Compound & Symmetry & System & Theory & Result \\
\hline
monoclinic Zn$_{2}$Ga$_{2}$N$_{2}$SO & Pm, #6 & - & PBEsol & formation energy per atom -0.7 eV per atom \\
orthorhombic perovskite BaTiO$_{3}$ & - & substitutional Ir on the Ti site, Ir doping level: 25% & PBEsol & a-axis length 3.970 Å; lattice parameter b 5.616 Å; length of lattice vector c 5.616 Å; average bond length at the dopant site (6 nearest neighbors) 2.001 Å; change in cell volume per atom -1.286 % \\
tetragonal K$_{2}$MgGeS$_{4}$ & I-42m, #121 & - & SevenNet-l3i5 (machine-learned potential) & volume per atom 25 Å^3/atom \\
Ru2Si & Pnma & (010) surface, 6.0 Å film & PBEsol & E$_{surf}$ 2.6 J m-2 \\